We ran PBE on a neutral N vacancy (site 2 of 4) in GeSi2N4 (space group Cc) (28-atom cell, from the pure elements) (remark: doubtful: it includes the strain energy of another functional's geometry) and found that its defect formation energy is 2.97 eV.
When a neutral In vacancy in Pd5InAs (space group P4/mmm) (28-atom cell, from the pure elements) is calculated with PBE (remark: doubtful: it includes the strain energy of another functional's geometry), the defect formation energy is 2.67 eV.
We ran r²SCAN on a neutral missing antimony atom in La5Sb3 (space group P63/mcm, No. 193) (32-atom cell, Sb-rich) and found that its defect formation energy is 4.37 eV.
When a neutral missing boron atom in ordered Cs0.5Rb0.5BC7 (space group Cm, No. 8) (36-atom cell, from the pure elements) is calculated with PW91 (remark: doubtful: it includes the strain energy of another functional's geometry), the defect formation energy is 6.82 eV.
When a neutral Si vacancy in stishovite (SiO2) (space group P42/mnm) (24-atom cell, Si-rich) is calculated with LDA (remark: doubtful: it includes the strain energy of another functional's geometry), the defect formation energy is 14.71 eV.
We ran PET-OMat-S (machine-learned potential) on a neutral missing nitrogen atom in ordered Zr0.5Ti0.5N (space group R-3m, No. 166) (28-atom cell, from the pure elements) and found that its defect formation energy is 2.89 eV.
We ran PET-MAD-S 1.6 (machine-learned potential) on a neutral germanium self-interstitial in Si4C3Ge (space group Amm2, No. 38) (48-atom cell, from the pure elements) and found that its defect formation energy is 5.89 eV.
We ran r²SCAN on a neutral oxygen interstitial in In2AlSb2As (space group P3m1, No. 156) (24-atom cell, from the pure elements) (remark: doubtful: it includes the strain energy of another functional's geometry) and found that its defect formation energy is -2.20 eV.